Computed values

In2AgSb in P4/mmm, #123 by PET-OMat-S (machine-learned potential) (remark: doubtful: it relaxed to a cell whose proportions differ from the given one's by over 8%) -> bulk elastic modulus 51 GPa
Cd4Pd2GaAl in P-6m2, #187 by PET-OMat-S (machine-learned potential) -> bulk elastic modulus 85 GPa